Simulation summary

Mg4SSeTe2 (space group P-42m); DFT (PBEsol); softest optical mode frequency at q = 0 (negative if unstable): 55.38 cm^-1
orthorhombic ordered Ge0.5Si0.5O2 (space group Cmmm, #65), on the lattice of TiSiO4; GW (G0W0 from PBE); calculated bandgap: 4.8 eV
Si3C5, two-dimensional crystal, -1.6% biaxial strain in its plane; DFT-LDA; strain energy per atom: 9.746 meV per atom; average in-plane stress (tensile positive): -5.284 N/m
monoclinic ordered Ga0.25Al0.75N (space group Cm, #8), -0.75% biaxial strain in the (001) plane; DFT (PBEsol); maximum distance from N to its first-shell neighbors: 1.946 Å; out-of-plane strain ε_⊥ for the (001) orientation: 0.533 %